Computed values

According to r2SCAN meta-GGA, a (10-10) film of MnPdGe (about 10 Å thick, with Hf for the outermost Pd) has a work function Φ of 3.79 eV. At the DFT (PBEsol) level, the (11$\bar{2}$0) surface plane of CNNbTi [R3m, no. 160] (9.2 Å thick film) (remark: doubtful) shows a density of states within about 0.2 eV of the Fermi energy of 0.325 states/eV per atom. According to HSE06@PBE, the (100) surface plane of tetragonal HfO$_{2}$ (8.8 Å thick film) has a computed band gap E$_{g}$ of 4.91 eV. Experimentally, HfO2 (phase not stated) has a band gap of 6.0 eV (gate dielectric). According to DFT (PBEsol), V$_{Al}^{×}$ in Al$_{2}$AsSb [P$\bar{4}$m2, no. 115] (32-atom supercell) has a computed widest band gap in the vicinity of the Fermi level of 0.250 eV and a computed occupied-unoccupied gap of 0.000 eV. According to DFT (PBEsol), Sb$_{i}^{×}$ in GaIn$_{3}$Sb$_{4}$ [P$\bar{4}$3m, no. 215] (vs. pure elements, 32 atoms/cell) (remark: doubtful: it includes the strain energy of another functional's geometry) has an E$_{f}$ of 1.94 eV. According to MACE-MPA-0 (machine-learned potential), rhombohedral BiAlO3 [R3c] has a volume of 11.6 Å^3/atom. At the DFT-LDA level, the (100) surface of TaWO4 [Cmmm] (10.5 Å film) shows a work function Φ of 4.65 eV. At the DFT (PBEsol) level, Al5GaSb2As4 [P3m1] (remark: doubtful: the gap is so narrow that the bands may be inverted) shows an average electron effective mass of 0.07 m₀.